Calculated properties

Within transition-state theory on r2SCAN+rVV10, the reaction Si-O + HF → Si-F + H-O of one molecule with one Si-O bond in amorphous-phase CaMgSi<sub>2</sub>O<sub>6</sub> (for cleavage of one typical Si–O bond of length 1.67 Å, Si center bound to 4 O, departing O bound to 2 Si and 1 Ca, angles at O of 88° and 111° to the bond) (remark: not checked against measurements; a learned potential made the glass; other bonds change too; the search is unsure in glasses with a metal; rough, as the saddle's unstable mode wasn't resolved; no tunnelling or back reaction) is found to have a log10 of the rate per bond in s⁻¹ (in equilibrium with the gas at 1 bar, 400 °C) of 1.5 and a log10 of the rate per bond in s⁻¹ (in equilibrium with the gas at 1 bar, 900 °C) of 3.2.
Within transition-state theory on r2SCAN+rVV10, the reaction Si-O + H2 → Si-H + H-O of one molecule with one Si-O bond in amorphous La2Si2O7 (at one 1.61 Å bond picked as typical, with the attacked Si bonded to 4 O, and the leaving O to 1 Si and 2 La at angles of 95° and 139° to the bond) (remark: not checked against measurements; a learned potential made the glass; other bonds change too; the search is unsure in glasses with a metal; the attacked bond doesn't fully break; no tunnelling or back reaction) is found to have a log10 of the rate per bond in s⁻¹ (in equilibrium with the gas at 1 bar, 400 °C) of -13.2 and a log10 of the rate per bond in s⁻¹ (in equilibrium with the gas at 1 bar, 900 °C) of -4.8.
The reaction Si-O + HF → Si-F + H-O of one molecule with one Si-O bond in amorphous-phase Na<sub>2</sub>Si<sub>2</sub>O<sub>5</sub> (single typical site: bond length 1.64 Å, Si under attack with 4 O neighbors, departing O with 2 Si neighbors and a bond angle of 130°) was studied in transition-state theory on r2SCAN+rVV10 (remark: not checked against measurements; a learned potential made the glass; other bonds change too; may be several orders of magnitude too high; the search is unsure in glasses with a metal; the highest of 2 saddles; no tunnelling or back reaction), where its log10 of the rate per bond in s⁻¹ (in equilibrium with the gas at 1 bar, 25 °C) equals -18.6.
Within transition-state theory on r2SCAN+rVV10, the reaction Y-O + NH3 → Y-NH2 + H-O of one molecule with one Y-O bond in amorphous-phase Y<sub>2</sub>O<sub>3</sub> (for one 2.33 Å Y–O bond giving a low product, where the attacked Y has 7 O nearest neighbours and the leaving O has 4 Y at 103°, 132° and 139° to the bond) (remark: not checked against measurements; a learned potential made the glass; other bonds change too; may be several orders of magnitude too high; the search is unsure in glasses with a metal; includes a lasting rearrangement of the glass; no tunnelling or back reaction) is found to have a log10 of the rate per bond in s⁻¹ (in equilibrium with the gas at 1 bar, 25 °C) of -2.4.
The reaction Se-Se + CH3OH → Se-OCH3 + H-Se of one molecule with one Se-Se bond in amorphous-phase GeSe<sub>2</sub> (single bond picked as typical, 2.35 Å, attacked Se with Se/Ge neighbour counts 1/1, leaving Se with Se/Ge counts 1/1, angle 97° to the bond) was studied in transition-state theory on r2SCAN+rVV10 (remark: not checked against measurements; a learned potential made the glass; includes a lasting rearrangement of the glass; no tunnelling or back reaction), where its log10 of the rate per bond in s⁻¹ (in equilibrium with the gas at 1 bar, 400 °C) equals -11.2 and its log10 of the rate per bond in s⁻¹ (in equilibrium with the gas at 1 bar, 900 °C) equals -4.5.
The reaction Si-OH + CH3OH → Si-OCH3 + H2O of one molecule with one Si-OH bond in a-SiO<sub>2</sub> (1 OH per 6 Si, Si<sub>36</sub>O<sub>75</sub>H<sub>6</sub> supercell) (cleavage of one 1.61 Å bond chosen for a low-lying transition state, between an attacked Si bonded to 4 O and a leaving O bonded to 1 H and 1 Si with a bond angle of 121°) was studied in transition-state theory on r2SCAN+rVV10 (remark: not checked against measurements; the glass is a bond-switching model; may be several orders of magnitude too high; the highest of 2 saddles; includes a lasting rearrangement of the glass; no tunnelling or back reaction), where its log10 of the rate per bond in s⁻¹ (in equilibrium with the gas at 1 bar, 25 °C) equals -7.4.
Within transition-state theory on r2SCAN+rVV10, the reaction Si-O + HCl → Si-Cl + H-O of one molecule with one Si-O bond in amorphous Hf2Si2O5N2 (at one 1.61 Å bond picked for a low transition state, with the attacked Si bonded to 3 O and 1 N, and the leaving O to 2 Si at an angle of 176° to the bond) (remark: not checked against measurements; a learned potential made the glass; may be several orders of magnitude too high; the search is unsure in glasses with a metal; the attacked bond doesn't fully break; a higher saddle may lie on the way; no tunnelling or back reaction) is found to have a log10 of the rate per bond in s⁻¹ (in equilibrium with the gas at 1 bar, 25 °C) of -10.3.
Within transition-state theory on r2SCAN+rVV10, the reaction Si-O + NH3 → Si-NH2 + H-O of one molecule with one Si-O bond in densified amorphous SiO2 (at one 1.63 Å bond picked for a low product, with the attacked Si bonded to 4 O, and the leaving O to 2 Si at an angle of 138° to the bond) (remark: not checked against measurements; the glass is a bond-switching model; other bonds change too; no tunnelling or back reaction) is found to have a log10 of the rate per bond in s⁻¹ (in equilibrium with the gas at 1 bar, 400 °C) of -4.8 and a log10 of the rate per bond in s⁻¹ (in equilibrium with the gas at 1 bar, 900 °C) of -0.8.
Within transition-state theory on r2SCAN+rVV10, the reaction Ti-O + H2 → Ti-H + H-O of one molecule with one Ti-O bond in amorphous SrTiO3 (at one 1.84 Å bond picked for a low product, with the attacked Ti bonded to 5 O, and the leaving O to 1 Ti and 4 Sr at angles of 89°, 95°, 105° and 159° to the bond) (remark: not checked against measurements; a learned potential made the glass; other bonds change too; the search is unsure in glasses with a metal; reducing the cations instead may be far more favourable; the attacked bond doesn't fully break; no tunnelling or back reaction) is found to have a log10 of the rate per bond in s⁻¹ (in equilibrium with the gas at 1 bar, 400 °C) of -3.1 and a log10 of the rate per bond in s⁻¹ (in equilibrium with the gas at 1 bar, 900 °C) of 1.0.
Within transition-state theory on r2SCAN+rVV10, the reaction Nb-O + CH3OH → Nb-OCH3 + H-O of one molecule with one Nb-O bond in amorphous Nb2O5 (at one 2.15 Å bond picked as typical, with the attacked Nb bonded to 6 O, and the leaving O to 3 Nb at angles of 118° and 131° to the bond) (remark: not checked against measurements; a learned potential made the glass; other bonds change too; may be several orders of magnitude too high; the search is unsure in glasses with a metal; the attacked bond doesn't fully break; no tunnelling or back reaction) is found to have a log10 of the rate per bond in s⁻¹ (in equilibrium with the gas at 1 bar, 25 °C) of -27.0.
The reaction Si-O + H2S → Si-SH + H-O of one molecule with one Si-O bond in borophosphosilicate glass (BPSG) with 3 B and 2 P atoms per 14 Si atoms (Si<sub>28</sub>B<sub>6</sub>P<sub>4</sub>O<sub>75</sub> cell) (cleavage of one 1.66 Å bond chosen for a low-lying transition state, between an attacked Si bonded to 4 O and a leaving O bonded to 1 P and 1 Si with a bond angle of 123°) was studied in transition-state theory on r2SCAN+rVV10 (remark: not checked against measurements; the glass is a bond-switching model; other bonds change too; may be several orders of magnitude too high; includes a lasting rearrangement of the glass; no tunnelling or back reaction), where its log10 of the rate per bond in s⁻¹ (in equilibrium with the gas at 1 bar, 25 °C) equals -13.1.
Within transition-state theory on r2SCAN+rVV10, the reaction Si-Si + HCl → Si-Cl + H-Si of one molecule with one Si-Si bond in hydrogenated amorphous silicon (a-Si:H) containing 10% hydrogen (H<sub>12</sub>Si<sub>108</sub> supercell) (single bond picked as typical, 2.29 Å, attacked Si with 1 H and 3 Si, leaving Si with 4 Si, bond angles to it 103°, 113° and 123°) (remark: not checked against measurements; a learned potential made the glass; some cells of the glass have a lower form; the attacked bond doesn't fully break; no tunnelling or back reaction) is found to have a log10 of the rate per bond in s⁻¹ (in equilibrium with the gas at 1 bar, 400 °C) of -2.3 and a log10 of the rate per bond in s⁻¹ (in equilibrium with the gas at 1 bar, 900 °C) of 1.3.